First-principles data

At the LAK ΔSCF on r2SCAN geometries level, an In atom (with a share of the trapped electrons; neighbours O at 2.08, 2.12, 2.29 and 2.45 Å; nearest metal In at 2.75 Å; 1.55 Å from the defect) at an O vacancy (charge 0; the missing O was bonded to 2 In and 1 Ga; nearest metals In at 1.5 Å, In at 2.0 Å, Ga at 2.9 Å, Ga at 3.2 Å and In at 3.2 Å) in amorphous InGaZnO4 of low density (5.53 g/cm³) (remark: not checked against measurements; a learned potential made the glass) shows an In 3d core-level shift (CLS) from the mean In binding energy in the pristine film of -0.31 eV.